Simulation summary

hybrid DFT (HSE06) predicts that O vacancy with 2 added H atoms near the amorphous HfO2/amorphous InGa3Zn2O8 interface (2.0 Å deep in a-HfO2, measured from interface 1) (remark: one site in one model; includes a wider rearrangement of the stack; a lower structure may be missing; the passivant doesn't stay bonded at the defect; not checked against measurements) has a binding energy relative to 2 separated H interstitials 3.8 Å deep in amorphous HfO2 (positive for binding), with the Fermi level at the a-InGa3Zn2O8 VBM of -0.47 eV, an energy gained by binding 2 separate interstitial H atoms from 3.8 Å into a-HfO2 (positive if bound), EF at the middle of the a-InGa3Zn2O8 band gap of -0.47 eV and a H binding energy, positive when bound, referenced to 2 separate H_i 3.8 Å into a-HfO2, EF at the CBM of a-InGa3Zn2O8 of -0.47 eV.